{"compound": "polar o-ZrO2 with 3.12% of the cations replaced by Co and 1.56% of the O sites left vacant as compensation", "system": "fully relaxed, single Zr31CoO63 SQS", "method": "r2SCAN+rVV10", "cell volume normalised by the number of cation sites [Å³]": 33.88, "d_polar, anion average, referenced to fluorite sites [Å]": 0.274, "net spin magnetic moment of the simulation cell, parallel initial spins [Bohr magnetons]": 3}
{"compound": "Si-substituted Pca2₁ ZrO2, 6.25% of cation sites", "system": "(001) film, -2% biaxial strain, Zr30Si2O64 SQS cell, homogeneous polarization switching via the tetragonal phase", "method": "r2SCAN+rVV10", "average volume per cation in the transition-state structure [Å³]": 32.92, "computed bandgap (at the transition state) [eV]": 4.39}
{"compound": "polar orthorhombic (Pca21) ZrO2", "system": "(111) film at -2% biaxial strain, uniform polarization reversal with the polar and spacer layers swapping roles", "method": "r2SCAN+rVV10", "average volume per cation in the transition-state structure [Å³]": 33.55, "computed bandgap (at the transition state) [eV]": 4.64}
{"compound": "rock-salt AlN with 18.8% Zr substitution and 6.25% compensating cation vacancies (both per cation site)", "system": "fully relaxed, single Al36Zr9N48 SQS", "method": "r2SCAN+rVV10", "cell volume normalised by the number of cation sites [Å³]": 18.36}
{"compound": "wurtzite Al0.83Sc0.17N doped with 4.17% Y on the cation sites", "system": "fully relaxed, single Al38Sc8Y2N48 SQS", "method": "r2SCAN+rVV10", "cell volume normalised by the number of cation sites [Å³]": 22.43, "ratio of lattice constants c/a": 1.569, "average internal cell parameter u, in units of c": 0.3876}
{"compound": "vacancy-compensated Sr-doped Hf0.5Zr0.5O2 (monoclinic, P21/c) with 3.12% Sr on cation sites and 1.56% vacancies on O sites", "system": "+3% biaxial strain relative to the polar phase's (111) plane, lowest-energy orientation for this phase, one Zr16Hf15SrO63 SQS cell", "method": "r2SCAN+rVV10", "cell volume normalised by the number of cation sites [Å³]": 34.26, "mean of the two in-plane normal stresses (positive in tension) [GPa]": 0.7}
{"compound": "polar o-HfO2 with 3.12% of the cations replaced by Mg and 1.56% of the O sites left vacant as compensation", "system": "(001) film, -2% biaxial strain, Hf31MgO63 SQS cell, homogeneous polarization switching via the tetragonal phase", "method": "r2SCAN+rVV10", "average volume per cation in the transition-state structure [Å³]": 32.13, "computed bandgap (at the transition state) [eV]": 4.76}
{"compound": "Sn-substituted Pca2₁ Hf0.5Zr0.5O2, 18.8% of cation sites", "system": "stress-free boundary conditions, one quasirandom Hf13Zr13Sn6O64 simulation cell, whole-cell polarization switching that swaps polar and spacer layers", "method": "r2SCAN+rVV10", "average volume per cation in the transition-state structure [Å³]": 35.36, "computed bandgap (at the transition state) [eV]": 4.53}